Computed values

| crystal | symmetry | theory | mean density of states in a window of roughly ±0.4 eV centred on EF [states/eV per atom] |
|---|---|---|---|
| Ru | Fm3̄m | DFT-PBE | 1.144 |